Computed values

## CrNiO3 (No. 155)
r2SCAN+rVV10 results
largest atom-resolved magnetic moment: 2.08 μB
μ_0M_s: 1.00 T
Fermi-level spin polarization magnitude: 100 %
energy gain of the FM state over the most stable alternative spin configuration: 6.3 meV per magnetic atom